Calculated properties

formula & system & method & remark & result \\
\hline
chlorinated (0001) face of α-phase Al2O3 with surface densities of 5.1 nm⁻² for terminal Cl and 5.1 nm⁻² for μ-OH & etch step *AlCl + *OH + HF(g) → *AlCl-F + H2O(g) (HF turning OH into H2O), simulation cell of 1.37 nm² & r²SCAN+rVV10 & not checked against measurements & ΔE_ads prior to reaction (< 0 when bound) -0.52 eV; net energy change from isolated reactants to isolated products -0.11 eV \\
amorphous SiO2 bearing 1.4 free OH groups per nm² & ligand transfer O* + SiF4 → O-SiF3* + F*, which hands F to a top Si atom (originally bonded to 4 O), surface area of 1.45 nm² per cell & rev-vdW-DF2//r²SCAN+rVV10 & not checked against measurements; one patch of a glass that a learned potential made; the site is in a strained three-membered ring; the surface is metastable, as it has a lower form & ΔE_ads before reaction (negative if bound) -0.33 eV; ΔE from the separated reactants to the product -1.58 eV \\
bare silicon (001) wafer surface, 2×1 reconstructed & reaction Si(SiH3)4(g) → Si(SiH3)3* + SiH3* (dissociative adsorption; the two halves go to facing atoms of two dimer rows) at whichever two nearby dimer atoms give the lowest path (bare Si and bare Si), A = 2.36 nm² per surface cell & r²SCAN+rVV10 & not checked against measurements & adsorption energy of the reactant before it reacts (negative values mean binding) -0.91 eV; reaction energy relative to the separated reactants, product at the best site found -3.07 eV \\
bare GaP(110) surface & etch step *GaCl2 + HCl(g) → *GaCl2-Cl + H (on 1 P), where Cl is shared with Ga (HCl splitting its H-Cl bond; once the site has reacted with 2 HCl), surface area of 1.25 nm² per cell & rev-vdW-DF2//r²SCAN+rVV10 & not checked against measurements & ΔE_ads before reaction (negative if bound) -0.58 eV; ΔE from the separated reactants to the product -0.81 eV \\